{"formula": "a-InGaZnO₄ at a low density of 4.75 g/cm³", "case": "O atom (neighbours Ga at 1.81 Å (which has 4 O), Zn at 1.90 Å (4 O), Zn at 1.92 Å (4 O)), defect-free, melt-quenched sample 5", "xc": "HSE06 ΔSCF on r2SCAN geometries", "remark": "not checked against measurements; a learned potential made the glass", "oxygen 1s core-level binding energy minus its mean value in the film without defects [eV]": 0.22}